Crystal & System & Functional & Vertical rise Δz of B at 38.08 fs [Å] & Vertical rise Δz of B at 50.62 fs [Å] \\
\hline
free-standing single-layer hexagonal BN & recoil ejection of B from the surface, cell 4.06 nm², 0 K, highest B in the slab (3 B-N bonds to the surface) recoiling with 21.0 eV at 25° from the outward normal, azimuth random and open, single trajectory & r²SCAN molecular dynamics & 3.52 & 4.05 \\